First-principles data

amorphous Y2O3, over 5 cells of 105 atoms by rev-vdW-DF2 on r²SCAN+rVV10 geometries (remark: a learned potential made the glass) -> theoretical median HOMO–LUMO gap at the Γ point, tail states included 3.66 eV